First-principles data

When Sn5GeSi2 (I-42m) is calculated with r²SCAN, the mixing energy relative to Ge₃Si and Sn₃Si in the P4̄m2 structure is 8.312 meV atom⁻¹.